When interstitial H near the Si₀.₅Ge₀.₅/Si(001) interface, with the Si₀.₅Ge₀.₅ pseudomorphic (7.4 Å into the Si0.5Ge0.5 from interface 1, bonded to 1 Ge + 1 Si at charge +1, bonded to 1 Si at charge -1) is calculated with HISS (remark: one site in one model; the same calculation in HSE06 missed its lab check), the thermodynamic charge-state transition energy (+1/-1) from the valence band top of Si₀.₅Ge₀.₅ is 0.45 eV.